[HSE06] baddeleyite-type hafnium oxide, zirconium–lutetium defect pair (Zr_Hf–Lu_Hf): binding energy (positive if they attract) (Fermi level at the host's own trapped hole's level) = 0.02 eV, binding energy (positive if they attract) (Fermi level at mid-gap) = 0.02 eV, binding energy (positive if they attract) (Fermi level at the conduction band's bottom) = -0.09 eV, binding energy (positive if they attract) (between neutral defects) = 0.00 eV